Bi6SnO12 (R-3), 119Sn Mössbauer spectrum
functional: r2SCAN meta-GGA
Sn IS vs. CaSnO3 or SnO2: 0.16 mm/s
nuclear quadrupole splitting of Sn: -0.28 mm/s
Sn-site V_zz: 3.42 ×10²¹ V/m²
Sn quadrupolar asymmetry parameter η_Q: 0.00

La3RuAl3Sn2 (P-62m), 119Sn Mössbauer spectrum
functional: r2SCAN meta-GGA
Sn IS vs. CaSnO3 or SnO2: 1.93 mm/s
nuclear quadrupole splitting of Sn: 1.52 mm/s
Sn-site V_zz: -18.3 ×10²¹ V/m²
Sn quadrupolar asymmetry parameter η_Q: 0.00

AcInSn2Br8 (P-1), 119Sn Mössbauer spectrum
functional: r2SCAN+rVV10
Sn IS vs. CaSnO3 or SnO2: 3.97 mm/s
nuclear quadrupole splitting of Sn: 0.84 mm/s
Sn-site V_zz: -10.2 ×10²¹ V/m²
Sn quadrupolar asymmetry parameter η_Q: 0.15

AgSnSbTe3 (P21/m), 119Sn Mössbauer spectrum
functional: r2SCAN+rVV10
Sn IS vs. CaSnO3 or SnO2: 3.53 mm/s
nuclear quadrupole splitting of Sn: -0.53 mm/s
Sn-site V_zz: 6.31 ×10²¹ V/m²
Sn quadrupolar asymmetry parameter η_Q: 0.23

Pd2SnS3 (P-3m1), 119Sn Mössbauer spectrum
functional: r2SCAN meta-GGA
Sn IS vs. CaSnO3 or SnO2: 2.94 mm/s
nuclear quadrupole splitting of Sn: 0.85 mm/s
Sn-site V_zz: -10.2 ×10²¹ V/m²
Sn quadrupolar asymmetry parameter η_Q: 0.00

Hf5Sn3 (P63/mcm), 119Sn Mössbauer spectrum
functional: r2SCAN meta-GGA
Sn IS vs. CaSnO3 or SnO2: 1.58 mm/s
nuclear quadrupole splitting of Sn: -0.97 mm/s
Sn-site V_zz: 10.4 ×10²¹ V/m²
Sn quadrupolar asymmetry parameter η_Q: 0.92

KLaSnSe4 (P21), 119Sn Mössbauer spectrum
functional: r2SCAN+rVV10
Sn IS vs. CaSnO3 or SnO2: 1.47 mm/s
nuclear quadrupole splitting of Sn: 0.50 mm/s
Sn-site V_zz: -5.34 ×10²¹ V/m²
Sn quadrupolar asymmetry parameter η_Q: 0.91

Sr5In4Sn (P4/mmm), 119Sn Mössbauer spectrum
functional: r2SCAN meta-GGA
Sn IS vs. CaSnO3 or SnO2: 2.27 mm/s
nuclear quadrupole splitting of Sn: 0.59 mm/s
Sn-site V_zz: -7.06 ×10²¹ V/m²
Sn quadrupolar asymmetry parameter η_Q: 0.00

MgAg3Sn2 (Cmcm), 119Sn Mössbauer spectrum
functional: r2SCAN meta-GGA
Sn IS vs. CaSnO3 or SnO2: 2.36 mm/s
nuclear quadrupole splitting of Sn: 0.82 mm/s
Sn-site V_zz: -8.65 ×10²¹ V/m²
Sn quadrupolar asymmetry parameter η_Q: 0.94

Pd5SnTe (P4/mmm), 119Sn Mössbauer spectrum
functional: r2SCAN meta-GGA
Sn IS vs. CaSnO3 or SnO2: 1.50 mm/s
nuclear quadrupole splitting of Sn: 0.27 mm/s
Sn-site V_zz: -3.20 ×10²¹ V/m²
Sn quadrupolar asymmetry parameter η_Q: 0.00

TlAgSnS3 (Pnma), 119Sn Mössbauer spectrum
functional: r2SCAN meta-GGA
Sn IS vs. CaSnO3 or SnO2: 1.22 mm/s
nuclear quadrupole splitting of Sn: 0.55 mm/s
Sn-site V_zz: -6.42 ×10²¹ V/m²
Sn quadrupolar asymmetry parameter η_Q: 0.40

Sr3Sn4Sb (I4/mcm), 119Sn Mössbauer spectrum
functional: r2SCAN meta-GGA
Sn IS vs. CaSnO3 or SnO2: 2.28 mm/s
nuclear quadrupole splitting of Sn: -0.46 mm/s
Sn-site V_zz: 5.51 ×10²¹ V/m²
Sn quadrupolar asymmetry parameter η_Q: 0.09

YPd3Sn2 (P63/mmc), 119Sn Mössbauer spectrum
functional: r2SCAN meta-GGA
Sn IS vs. CaSnO3 or SnO2: 1.72 mm/s
nuclear quadrupole splitting of Sn: -0.71 mm/s
Sn-site V_zz: 8.55 ×10²¹ V/m²
Sn quadrupolar asymmetry parameter η_Q: 0.00

Pd4SnSb3 (Imm2), 119Sn Mössbauer spectrum
functional: r2SCAN meta-GGA
Sn IS vs. CaSnO3 or SnO2: 2.04 mm/s
nuclear quadrupole splitting of Sn: -0.56 mm/s
Sn-site V_zz: 6.79 ×10²¹ V/m²
Sn quadrupolar asymmetry parameter η_Q: 0.04

Sr3YSn6 (R-3c), 119Sn Mössbauer spectrum
functional: r2SCAN meta-GGA
Sn IS vs. CaSnO3 or SnO2: 2.08 mm/s
nuclear quadrupole splitting of Sn: -0.88 mm/s
Sn-site V_zz: 10.2 ×10²¹ V/m²
Sn quadrupolar asymmetry parameter η_Q: 0.50

La2SnO2S3 (Pnma), 119Sn Mössbauer spectrum
functional: r2SCAN meta-GGA
Sn IS vs. CaSnO3 or SnO2: 1.39 mm/s
nuclear quadrupole splitting of Sn: 1.47 mm/s
Sn-site V_zz: -17.2 ×10²¹ V/m²
Sn quadrupolar asymmetry parameter η_Q: 0.40

AgSnF5 (C2/c), 119Sn Mössbauer spectrum
functional: r2SCAN meta-GGA
Sn IS vs. CaSnO3 or SnO2: -0.18 mm/s
nuclear quadrupole splitting of Sn: -1.61 mm/s
Sn-site V_zz: 19.4 ×10²¹ V/m²
Sn quadrupolar asymmetry parameter η_Q: 0.16

La12Cu5Sn (Immm), 119Sn Mössbauer spectrum
functional: r2SCAN meta-GGA
Sn IS vs. CaSnO3 or SnO2: 1.82 mm/s
nuclear quadrupole splitting of Sn: 0.72 mm/s
Sn-site V_zz: -8.58 ×10²¹ V/m²
Sn quadrupolar asymmetry parameter η_Q: 0.22

Rh2PdSn (I4/mmm), 119Sn Mössbauer spectrum
functional: r2SCAN meta-GGA
Sn IS vs. CaSnO3 or SnO2: 1.39 mm/s
nuclear quadrupole splitting of Sn: 0.30 mm/s
Sn-site V_zz: -3.67 ×10²¹ V/m²
Sn quadrupolar asymmetry parameter η_Q: 0.00

Cs2BeSnTe4 (Fddd), 119Sn Mössbauer spectrum
functional: r2SCAN+rVV10
Sn IS vs. CaSnO3 or SnO2: 1.69 mm/s
nuclear quadrupole splitting of Sn: -0.09 mm/s
Sn-site V_zz: 1.09 ×10²¹ V/m²
Sn quadrupolar asymmetry parameter η_Q: 0.47

Hf2Sn (Pnma), 119Sn Mössbauer spectrum
functional: r2SCAN meta-GGA
Sn IS vs. CaSnO3 or SnO2: 1.57 mm/s
nuclear quadrupole splitting of Sn: -0.60 mm/s
Sn-site V_zz: 7.06 ×10²¹ V/m²
Sn quadrupolar asymmetry parameter η_Q: 0.42

YAgSnTe3 (Cmcm), 119Sn Mössbauer spectrum
functional: r2SCAN+rVV10
Sn IS vs. CaSnO3 or SnO2: 3.75 mm/s
nuclear quadrupole splitting of Sn: 0.38 mm/s
Sn-site V_zz: -4.55 ×10²¹ V/m²
Sn quadrupolar asymmetry parameter η_Q: 0.04

BaMgAuSn2 (I-4m2), 119Sn Mössbauer spectrum
functional: r2SCAN meta-GGA
Sn IS vs. CaSnO3 or SnO2: 1.96 mm/s
nuclear quadrupole splitting of Sn: 1.29 mm/s
Sn-site V_zz: -15.2 ×10²¹ V/m²
Sn quadrupolar asymmetry parameter η_Q: 0.39

PbCdSn2Br8 (P2/m), 119Sn Mössbauer spectrum
functional: r2SCAN+rVV10
Sn IS vs. CaSnO3 or SnO2: 4.23 mm/s
nuclear quadrupole splitting of Sn: 0.15 mm/s
Sn-site V_zz: -1.70 ×10²¹ V/m²
Sn quadrupolar asymmetry parameter η_Q: 0.71

ScCoSn4 (I4/mcm), 119Sn Mössbauer spectrum
functional: r2SCAN meta-GGA
Sn IS vs. CaSnO3 or SnO2: 2.18 mm/s
nuclear quadrupole splitting of Sn: -0.81 mm/s
Sn-site V_zz: 8.69 ×10²¹ V/m²
Sn quadrupolar asymmetry parameter η_Q: 0.91

Cu2SnP (Pmmn), 119Sn Mössbauer spectrum
functional: r2SCAN meta-GGA
Sn IS vs. CaSnO3 or SnO2: 2.45 mm/s
nuclear quadrupole splitting of Sn: -0.57 mm/s
Sn-site V_zz: 6.42 ×10²¹ V/m²
Sn quadrupolar asymmetry parameter η_Q: 0.67

Co2VSn (Fm-3m), 119Sn Mössbauer spectrum
functional: r2SCAN meta-GGA
Sn IS vs. CaSnO3 or SnO2: 1.12 mm/s
nuclear quadrupole splitting of Sn: 0.00 mm/s

Ca7SnGe2N2 (Cmmm), 119Sn Mössbauer spectrum
functional: r2SCAN meta-GGA
Sn IS vs. CaSnO3 or SnO2: 1.70 mm/s
nuclear quadrupole splitting of Sn: 0.21 mm/s
Sn-site V_zz: -2.52 ×10²¹ V/m²
Sn quadrupolar asymmetry parameter η_Q: 0.33

La8CuSn2 (C2/m), 119Sn Mössbauer spectrum
functional: r2SCAN meta-GGA
Sn IS vs. CaSnO3 or SnO2: 1.84 mm/s
nuclear quadrupole splitting of Sn: -0.51 mm/s
Sn-site V_zz: 5.60 ×10²¹ V/m²
Sn quadrupolar asymmetry parameter η_Q: 0.79

BaAu6Al2Sn2 (P-1), 119Sn Mössbauer spectrum
functional: r2SCAN meta-GGA
Sn IS vs. CaSnO3 or SnO2: 2.31 mm/s
nuclear quadrupole splitting of Sn: 0.87 mm/s
Sn-site V_zz: -9.89 ×10²¹ V/m²
Sn quadrupolar asymmetry parameter η_Q: 0.60

Ba4Al3Sn (Pmm2), 119Sn Mössbauer spectrum
functional: r2SCAN meta-GGA
Sn IS vs. CaSnO3 or SnO2: 1.90 mm/s
nuclear quadrupole splitting of Sn: -0.59 mm/s
Sn-site V_zz: 6.26 ×10²¹ V/m²
Sn quadrupolar asymmetry parameter η_Q: 0.91

Sr6Sn2N (Fm-3m), 119Sn Mössbauer spectrum
functional: r2SCAN meta-GGA
Sn IS vs. CaSnO3 or SnO2: 1.78 mm/s
nuclear quadrupole splitting of Sn: 0.00 mm/s